Within LDA, BiSbSe₃ in P2/m, monoclinic (remark: doubtful: it includes the strain energy of another functional's geometry) is found to have a total energy minus that of the R3m configuration in which 33% of pairs are unlike of -2.141 meV per atom.